LDA run on NaAlTe2 (I4/mcm) finished: mean electron mass = 0.28 m_e